First-principles data

With PBE, we obtain for TiTaO₄ (space group Cmmm) (on the lattice of TiVO4) a mean NN distance of 1.936 angstrom and an average of the 6 shortest interatomic distances from the Ta site of 1.984 angstrom.